Within RPBE//r²SCAN+rVV10, the reaction O-H* + O-SiHCl2* → (O)2SiHCl* + HCl (later ligand exchange; following O-H* + SiHCl3 → O-SiHCl2* + HCl; the grafted Si is bonded to one O of the surface) on OH-terminated amorphous InGaZnO₄ (6.9 OH/nm²) (A = 1.16 nm² per surface cell) (remark: r2SCAN+rVV10 missed its lab check on barriers; may be largely strain; one patch of a glass that a learned potential made; the saddle covers only part of the step) is found to have an E_act of 0.81 eV and an energy barrier of the reverse surface reaction, from adsorbed products of 0.86 eV.

Hf on Si's site next to a vacancy of O in alpha-quartz SiO2 in P3221 (charge 0) was studied in r2SCAN (remark: such values missed their lab check), where its oxygen 1s initial-state core-level shift (CLS) in binding energy with respect to the pristine crystal, for the one atom with the lower value among 2 inequivalent types 2.2 Å from the center of the defect equals -0.18 eV, its O 1s BE(defective) − BE(pristine), initial state only, single atom, higher-valued of 2 kinds of site at 2.2 Å from the defect centre equals -0.11 eV, its O 1s XPS binding energy shift from the pristine host (initial-state approximation, one atom 2.3 Å away from the defect center) equals -0.21 eV, its O 1s XPS binding energy shift from the pristine host (initial-state approximation, one atom 3.0 Å away from the defect center) equals -0.33 eV, its O 1s XPS binding energy shift from the pristine host (initial-state approximation, one atom 3.2 Å away from the defect center) equals -0.32 eV and its oxygen 1s initial-state core-level shift (CLS) in binding energy with respect to the pristine crystal, for the one atom with the lower value among 2 inequivalent types 3.3 Å from the center of the defect equals -0.27 eV.

gaseous GaMe2Ph⁻ (doublet, anion of: dimethyl(phenyl)gallium) was studied in ωB97X-D3(BJ), where its shortest center-to-ligand Ga-C distance equals 2.025 Å, its longest Ga(center)–C(ligand) distance equals 2.030 Å, its smallest C–Ga–C bond angle equals 109 degrees and its ∠(C–Ga–C)_max equals 112 degrees.

the product complex in the VOCl₂ + SiH₃Cl abstraction channel of the gas-phase VOCl₃ + SiH₃ reaction (S = 1/2) was studied in ωB97X-D3(BJ), where its entropy relative to the separated reactants at 298 K and 1 bar equals -130.1 J/(mol K), its sum of Hirshfeld charges on the atoms of the first reactant equals -0.24 e and its α minus β electron population on the first reactant's atoms equals 0.99.

Within HSE06 (relaxed in HSE06), a water interstitial (H2O or 2 OH) in amorphous In-Ga-Zn oxide of atomic ratio In:Ga:Zn = 2:1:1 (at a site beside a void where it rests at charge 0 as two hydroxyls, with O bonded to In at 2.15 Å, In at 2.18 Å, In at 2.45 Å, and O bonded to Zn at 1.95 Å, In at 2.11 Å, Fermi level at the conduction band minimum, against water vapour) (remark: a learned potential made the glass; not checked against measurements, and a related check on crystals missed; without dispersion; one site in one model) is found to have an E^f (q = 0) of -0.64 eV.

Within PBE0-D3(BJ)//ωB97X-D3(BJ), the gas-phase dissociation La(OMe)3 → La(OMe)2 + OCH3 (remark: not checked against measurements) is found to have a D_0 of 4.39 eV.

A surface Mo atom (bonded to O and 10 Mo, and to F of the adsorbate; 1.1 Å below the adsorbate-free surface's top heavy atom; one of 2 alike) beside adsorbed atomic F on half-monolayer (2×1) phase of O in triply coordinated sites on Mo(110) (areal coverage of 0.89 per square nanometer) was studied in RPBE ΔSCF on r²SCAN+rVV10 geometries (remark: its lab check passed, but had no case like this), where its Mo 3d5/2 core-level binding energy relative to EF (calibrated against one experimental peak) equals 228.09 eV and its molybdenum 3d5/2 core-electron binding energy shift (ΔCEBE) from the same level in the substrate equals 0.19 eV.

Within LDA, anatase-phase TiO₂ in which 1 Ca and 2 Ta replace Ti atoms in a cell of 8 formula units (lowest-energy configuration found, relaxed to zero stress, space group P1, parent anatase axes with a ≤ b, single domain at 0 K and constant strain) (remark: the same calculation in r2SCAN+rVV10 missed its lab check; the cell is polar, so this may be a frozen ferroelectric's response) is found to have a relative permittivity εr in the b direction from the D–E chord between ±1 MV/cm of 67.8, a b-axis induced polarization at E = 1 MV/cm (stiffer bias polarity) of 4.92 μC cm⁻², a dielectric energy density at 1 MV/cm applied in the less easily polarised sense of the b axis of 2.31 J/cm³, an induced polarization along b at 1 MV/cm for the field polarity with the larger response of 6.90 μC cm⁻² and a stored energy density at 1 MV/cm along the b axis for the softer field polarity of 3.20 J/cm³.